α-cristobalite SiO2(101) with 4.9 single silanols per nm², surface O atom (bonded to Si, and to Ga of the adsorbate; accepting an H bond from O; 0.1 Å below the adsorbate-free surface's top heavy atom) beside reacted Ga(NEt2)3 (turned into C12H31GaN3 (with H from the slab, on O)), coverage 0.61 per nm²
functional: r²SCAN+rVV10
remark: other products may be lower
oxygen–silicon bond length: 1.59 Å
oxygen–gallium bond distance to the adsorbate: 1.84 Å
H-bond distance as acceptor, measured to the H on the donor O: 2.10 Å